formula	symmetry	theory	result
Ba12PdAu5	#12	r2SCAN+rVV10	net spin moment (with spin-orbit coupling) 0.46 μB per formula unit
Rb2PbCl6	Fm-3m	r2SCAN+rVV10	mean Bader charge (Rb) 0.89 e; mean Bader charge (Pb) 1.75 e; mean Bader charge (Cl) -0.59 e